asymmetrical 35° grain boundary (7 -9 2 13)/(-5 -1 6 17) of hcp Ru by r2SCAN => excess volume per unit area 0.29 Å, shortest Ru–Ru interatomic distance 2.30 Å